Calculated properties

- ScInAl2N4 (P2/m): AK13 (remark: doubtful) mh* (harmonic average over directions) 0.642 mₑ
- NaAlSe₂ (P3̄m1): PBEsol+SOC (remark: doubtful) mh* (harmonic average over directions) 0.481 mₑ
- LaAuSO2 (P21): GGA-PBEsol mh* (harmonic average over directions) 1.222 mₑ, highest Gamma-point phonon wavenumber of the calculated cell 572.4 cm⁻¹, formation energy referenced to the P21/m phases of LaAuO₃ and LaAuS₃ 194.9 meV per atom
- NaScGeO₄ (I4̄): GGA-PBEsol (remark: doubtful) mh* (harmonic average over directions) 4.536 mₑ
- ordered WS₀.₅Te₀.₂₅Se₁.₂₅ (Cm): optB88-vdW mh* (harmonic average over directions) 0.923 mₑ, formation energy referenced to the P3m1 phases of W₂STe₃ and W₂SSe₃ 5.793 meV per atom
- RbGeSbBr₆ (P312): r2SCAN meta-GGA (remark: doubtful) mh* (harmonic average over directions) 5.363 mₑ
- LiInO₂ (P3m1): WC (remark: doubtful) mh* (harmonic average over directions) 1.210 mₑ
- Ag4HfTe3S (Cm): GGA-PBEsol mh* (harmonic average over directions) 0.803 mₑ, shear modulus (VRH average) 16.80 GPa, Hill-averaged Young's modulus 44.99 GPa, ν_VRH 0.339, isotropic aggregate VP 3.142 km s⁻¹
- AlGaSe₃ (Cc): rMS-RPBEl mh* (harmonic average over directions) 0.619 mₑ, formation energy referenced to the I41md phases of Ga₂Se₃ and Al₂Se₃ 1.587 meV per atom
- ordered Cs₀.₅Rb₀.₅LiHgSe₂ (Cmm2): HSE06 hybrid DFT (remark: doubtful) mh* (harmonic average over directions) 1.333 mₑ
- Sn₂OFBr (Cmme): r2SCAN+D3(BJ)-ATM mh* (harmonic average over directions) 1.419 mₑ
- Rb₄HIBr₂ (P2/m): PBEsol+D3(BJ) (remark: doubtful) mh* (harmonic average over directions) 5.995 mₑ
- Ti3S2O4 (C2/m): r2SCAN+D3(BJ) mh* (harmonic average over directions) 0.583 mₑ, highest Gamma-point phonon wavenumber of the calculated cell 649.9 cm⁻¹
- RbSiH₂ (C2): BEEF-vdW mh* (harmonic average over directions) 2.133 mₑ
- LiHf₂N₃ (P3̄m1): DFT-LDA mh* (harmonic average over directions) 0.739 mₑ
- ordered Rb₀.₅K₀.₅CaSb (P4mm): GGA-PBEsol (remark: doubtful) mh* (harmonic average over directions) 2.514 mₑ
- LaYCu₂O₄ (P3̄m1): GGA-PBEsol (remark: doubtful) mh* (harmonic average over directions) 2.392 mₑ
- Li2SrSiS4 (I-42m): GGA-PBEsol mh* (harmonic average over directions) 0.737 mₑ, shear modulus (VRH average) 25.82 GPa, Hill-averaged Young's modulus 65.34 GPa, C11 89.90 GPa, C12 30.15 GPa
- ordered Ge₀.₇₅Si₀.₂₅ (P4̄m2), at 8 GPa: LAK mh* (harmonic average over directions) 0.162 mₑ
- Cs2H2FBr3 (Fmm2): r2SCAN meta-GGA mh* (harmonic average over directions) 1.173 mₑ
- Fr2Cd2BrCl5 (Amm2): GGA-PBEsol mh* (harmonic average over directions) 1.146 mₑ, highest Gamma-point phonon wavenumber of the calculated cell 240.9 cm⁻¹
- ordered Sc₀.₂₅Ga₀.₂₅Al₀.₅N (P2/m): r2SCAN meta-GGA mh* (harmonic average over directions) 0.544 mₑ
- ordered InSbTe₁.₅Se₁.₅ (Pm): HSE06+D3(BJ) mh* (harmonic average over directions) 0.322 mₑ, formation energy referenced to the R3m phases of InSbTe₃ and InSbSe₃ 19.17 meV per atom
- Mg5S4Se (C2/m): HSE06 hybrid DFT (remark: doubtful) mh* (harmonic average over directions) 0.668 mₑ